First-principles data

* Ta₂AlC [P6₃/mmc, #194], Be interstitial defect (Beᵢ): DFT (r2SCAN) magnetic moment of Be 0 μB, relaxation volume 4.1 Å³, shortest Be-Al distance 2.19 Å, shortest Be-Ta distance 2.76 Å
* interstitially incorporated Be in amorphous W₂C, relaxed from the largest voids, site-averaged: DFT (r2SCAN) (remark: a learned potential made the glass) magnetic moment of Be (at rest) 0 μB, distance from Be to its nearest atom (at rest) 1.84 Å
* niobium mononitride [P6̄m2, #187], vacancy-mediated Be diffusion, substituting for Nb, as a complex with a vacant Nb site: DFT (r2SCAN) magnetic moment of Be (at the transition state) 0 μB, relaxation volume (at the transition state) -3.9 Å³, shortest Be-N distance (at the transition state) 1.69 Å
* interstitially incorporated Be in amorphous Ta₅₀N₃₂O₁₈, relaxed from the largest voids, site-averaged: DFT (r2SCAN) (remark: a learned potential made the glass) magnetic moment of Be (at rest) 0 μB, distance from Be to its nearest atom (at rest) 1.60 Å